Computed values

* Cu2InGaS4 (#82), -1.5% [110] uniaxial strain: DD-RSH-CAM theoretical energy band gap 2.2 eV
* Sc2CuAuC (#123), at a pressure of 4 GPa: HSE03 theoretical energy band gap 0.0 eV
* Ba4PoTe3 (#221): rMS-RPBEl theoretical energy band gap 2.0 eV
* PbO2 (#136), lattice parameters set to SnO2 values: HSE06 theoretical energy band gap 1.3 eV; vs lab value: unstrained PbO2 (β, P42/mnm): optical gap 1.7 eV
* MgAg2In (#225): HISS theoretical energy band gap 0.0 eV
* AgMg2GaO4 (#121): HSE06 theoretical energy band gap 2.4 eV
* Mg4Al3GaAs4O4 (P1): DD-r2SCANH theoretical energy band gap 2.5 eV
* MgAs2P2 (#14): r2SCANh theoretical energy band gap 0.9 eV
* AuAg2In (#139): HSE06 theoretical energy band gap 0.0 eV
* MgCd2Zn3Se6 (#156): LDA theoretical energy band gap 0.6 eV
* BaSr (P-3m1): HSE03+SOC theoretical energy band gap 0.0 eV
* LiZn2ScSe4 (#121), at a pressure of 1.5 GPa: vdW-DF3-opt2 theoretical energy band gap 2.1 eV
* LaPdTe (#187): r2SCAN+rVV10 theoretical energy band gap 0.0 eV
* Sc2IrNi3 (R-3m): LDA theoretical energy band gap 0.0 eV
* BaCd4La (#216): HSE06 theoretical energy band gap 0.0 eV
* Ti3C2Sn MAX phase (#194): rev-vdW-DF2 theoretical energy band gap 0.0 eV
* TiTe3 (#11): optPBE-vdW theoretical energy band gap 0.0 eV
* TiHfSi2 (#26), lattice parameters set to TiNbSi2 values: HSE06 theoretical energy band gap 0.0 eV
* NbMn4Pb (#216): HSE06 theoretical energy band gap 0.0 eV
* Zr2CoAl8 (P4/mmm): PBEsol+DMFT theoretical energy band gap 0.0 eV
* LiLa2CuO2S2 (#115), +1.6% (100) biaxial strain, out-of-plane dimension fixed: GW (G0W0 from HSE06) theoretical energy band gap 3.4 eV
* Hf4AlSnC2 (#187): HSE06 theoretical energy band gap 0.0 eV
* ScRhZn4 (#216), uniaxial strain ∥ [001]: +2.4%, transverse dimensions constant: HSE06 theoretical energy band gap 0.4 eV
* Sc2PbSnO6 (R3): HSE06 theoretical energy band gap 3.5 eV